DFT results

[DFT-LDA] PbFBr, sheet, using the PbFI cell parameters: IP = 7.15 eV
[DFT (PBEsol)] SnSe, sheet, +1.5% biaxial strain in its plane: IP = 4.39 eV
[DFT (PBEsol)] CdBr2, sheet, using the CdCl2 cell parameters: IP = 6.89 eV
[r2SCAN+D3(BJ)+SOC] USbAsO6, sheet, isotropic in-plane strain of +3% (remark: doubtful): IP = 6.60 eV
[DFT (r2SCAN)] InSe, sheet, uniaxial Δa/a0 = -0.8%, with a the shortest lattice vector: IP = 6.23 eV
[DFT-LDA] As4S3Te3, sheet, isotropic in-plane strain of +3% (remark: doubtful): IP = 5.96 eV
[HSE06@PBE] BiOI, sheet, isotropic in-plane strain of +0.75%: IP = 6.90 eV
[HSE06+D3(BJ)] Ga4TeSeS2, sheet, uniaxial Δa/a0 = +1.5% at fixed transverse dimensions, with a the shortest lattice vector (remark: doubtful): IP = 6.21 eV
[DFT (PBEsol)] TiSn2Se6, sheet: IP = 5.67 eV
[DFT-LDA] GaB3N2P2, sheet, +1% uniaxial strain in its plane, at right angles to a shortest lattice vector (remark: doubtful): IP = 5.38 eV
[DFT-LDA] GeBiSbTe4, sheet, isotropic in-plane strain of +2.4% (remark: doubtful): IP = 5.50 eV
[DFT (PBEsol)] B2NSb, sheet: IP = 4.52 eV